Task: estimate the DFT (r2SCAN) result for MoLa2O6 [I-42m].
Answer: ΔHf -3.1 eV per atom

Task: estimate the DFT (r2SCAN) result for the (103) Pd2CaSi2 surface [I4/mmm].
Answer: surface energy σ 1.1 J m-2

Q: What does our DFT code (PBEsol) give for Si: silicon with 1 F, 3 Si and 1 H added, in charge state +2, structure dc8a3d?
A: The energy relative to the starting structure is 0.61 eV.

Task: estimate the r2SCAN+rVV10 result for BaAsS3 [C2/m].
Answer: ΔHf -1.1 eV per atom

Q: What does VASP (PBE) give for a 10 µm thick 2H-BP layer with a doping concentration of 6 × 10¹⁵ cm⁻³ (remark: an upper limit)?
A: The log10 of the tunneling current density at breakdown is -20 A/cm².

Q: What does r2SCAN+rVV10 give for delafossite AgLuO2?
A: The volume is 15 A^3/atom.

Task: estimate the DFT (r2SCAN) result for Zn2SiO4 [Fddd].
Answer: mean surface energy of the equilibrium morphology 0.82 J m-2, dominant facet family's share of the equilibrium crystal shape (ECS) area 48 %, Wulff shape flatness 1.22, equilibrium crystal shape (ECS) elongation 1.03 and formation energy at a particle size of 5 nm -2.108 eV per atom

Task: estimate the r2SCAN+rVV10 result for TaAg2SbO6 [R-3].
Answer: magnetic moment 0.0 Bohr magnetons per atom

Task: estimate the r2SCAN+rVV10 result for Ta2Se [P4/nmm].
Answer: ΔHf -0.5 eV per atom

Q: What does DFT (r2SCAN) give for SnZnNi2Y4 [I4/mcm]?
A: The ΔHf is -0.5 eV per atom.

Q: What does r2SCAN+D4 give for CdCl2 [C2/m]?
A: The ΔHf is -1.4 eV per atom.
Experiment gives CdCl2 (R-3m) a formation enthalpy of -391.5 kJ/mol (298 K).

Q: What does optB86b-vdW give for NdTe2Se [Cmcm]?
A: The ΔHf is -1.2 eV per atom.